DFT results

formula  case  method  remark  core-level Mo 3d5/2 binding energy (from the Fermi level, calibrated to one measured line) [eV]  core-level Mo 3d5/2 binding-energy shift (relative to the substrate's own line) [eV]
bare Mo(110)  surface Mo atom (bonded to 10 Mo, and to 2 C and O of the adsorbate; 0.3 Å above the adsorbate-free surface's top heavy atom) beside the adsorbed product of the step W(CO)5* → W(CO)4* + CO* (earlier: W(CO)6 dissociates at its bond to CO), coverage 0.89 per nm²  PBEsol ΔSCF on r2SCAN+rVV10 geometries  its lab check passed, but had no case like this; the product may have lower forms  228.12  0.23